Computed values

crystal  symmetry  case  theory  remark  isotropic component of the ¹⁷⁷Hf hyperfine tensor [MHz]  ¹⁷⁷Hf dipolar HFC A_dip (A∥ = A_iso + 2A_dip) [MHz]
o-hafnium oxide  Pca2_1, #29  defect pair of fluorine at the oxygen position and fluorine at the oxygen position, charge +1, spin 1/2, on the O site with 3 Hf at a mean 2.10 Å and the O site with 3 Hf at a mean 2.10 Å, about C1 symmetry, nucleus: Hf with 7 O at 2.04 to 2.27 Å, 5.8 Å from the atom with the most spin  PBEsol on HSE06 geometries  hardly checked against measurements for such a metal; this charge is never the stable one; the electron may be partly the host's own; the orbital term is left out, and may be large; the isotropic part lacks core polarization  15.4  0.44